Crystal & Space group & Functional & Result \\
\hline
LaAu2B2C & I4/mmm & r2SCAN & density 10.74 g/cm³; mean distance to the nearest neighbour 1.990 Å; lattice constant a 3.942 Å; lattice constant c 11.27 Å; mean distance from the Au site to its 4 nearest neighbours 2.397 Å \\
TaW$_5$ & P-3m1 & LAK & computed band gap 0.0 eV \\